With r²SCAN+rVV10, we obtain for monoclinic La6IrBr11 (C2/m) an energy above the ground-state hull of 0.0 meV atom⁻¹, an E_coh per atom of 4.79 eV per atom, a calculated density of 5.59 g/cc and a formation enthalpy with spin-orbit coupling of -2.048 eV per atom. With r2SCAN meta-GGA, we obtain for rhombohedral BaZnF6 (R-3m) an energy above the ground-state hull of 75 meV atom⁻¹, an E_coh per atom of 3.61 eV per atom and a calculated density of 4.68 g/cc. Calculations on tetragonal Rb2KFeOF5 (I4mm) with r²SCAN+U yield a net spin moment of 0.4 μB/atom. With r²SCAN+rVV10, we obtain for orthorhombic K2LiInAs2 (Cmce) a Vzz(Li) of -0.021 ×10²¹ V/m², a η of the EFG at Li of 0.47, an absolute value of the nuclear quadrupole coupling constant of lithium of 0.020 MHz, a highest NQR transition frequency for Li of 0.011 MHz, a Vzz(In) of -0.97 ×10²¹ V/m² and a η of the EFG at In of 0.16. With r²SCAN+rVV10, we obtain for monoclinic LiPdPaTe3 (P2_1/m) an energy above the ground-state hull of 6 meV atom⁻¹, an E_coh per atom of 4.32 eV per atom, a calculated density of 7.82 g/cc and a formation enthalpy with spin-orbit coupling of -0.927 eV per atom. Calculations on orthorhombic SrNi2In5 (Immm) with r2SCAN meta-GGA yield a shear elastic modulus of 35.5 GPa, a tensile modulus of 90.4 GPa, a ν of 0.27, a calculated density of 7.32 g/cc, a bulk modulus B of 65.0 GPa and a universal anisotropy index A^U of 0.21. Calculations on KAlP2S7 (C2) with r2SCAN meta-GGA yield a heat of formation of -0.8 eV per atom. Calculations on trigonal Na3RhCl6 (P-31c) with r²SCAN+SOC yield a r²SCAN bandgap including SOC of 2.19 eV.